- SrLaAuGa (F-43m): WC density of states within about 0.2 eV of the Fermi energy 0.744 states/eV per atom, average Fermi velocity 4.464 10⁵ m/s
- NaCl-type ZnS: LDA (VWN) density of states within about 0.2 eV of the Fermi energy 0.275 states/eV per atom, average Fermi velocity 3.742 10⁵ m/s
- Ru-Rh-Co compound Ru₂RhCo (P2/m, monoclinic): PBEsol (remark: doubtful: the average over energy may be far from the value at the Fermi level itself, and can even change the other way) density of states within about 0.2 eV of the Fermi energy 1.171 states/eV per atom
- Nb-Ru-Al compound NbRuAl (P-6m2, hexagonal): WC density of states within about 0.2 eV of the Fermi energy 0.895 states/eV per atom, average Fermi velocity 3.825 10⁵ m/s
- Sc-Ru-Rh-Ga compound ScRuRhGa (F-43m, cubic): WC density of states within about 0.2 eV of the Fermi energy 0.690 states/eV per atom, average Fermi velocity 4.104 10⁵ m/s
- lanthanum zinc tin silicide LaZnSn₂Si (I4mm, tetragonal): HSE06 density of states within about 0.2 eV of the Fermi energy 0.357 states/eV per atom
- TaMo4CN4 (P3m1): PBEsol density of states within about 0.2 eV of the Fermi energy 0.381 states/eV per atom, shear modulus (VRH average) 215.6 GPa, Young's modulus (Voigt–Reuss–Hill average) 542.4 GPa, C11 670.3 GPa, C12 181.7 GPa, C13 217.5 GPa
- barium strontium copper arsenide BaSrCuAs₂ (Cmc2₁, orthorhombic): r2SCAN (remark: doubtful: it relaxed to a cell whose proportions differ from the given one's by over 8%) density of states within about 0.2 eV of the Fermi energy 0.593 states/eV per atom, shear modulus (VRH average) 18.23 GPa, Young's modulus (Voigt–Reuss–Hill average) 47.07 GPa, Voigt-Reuss-Hill Poisson ratio ν_VRH 0.291, vL (polycrystal) 3.525 km/s, aggregate shear-wave velocity VS 1.913 km/s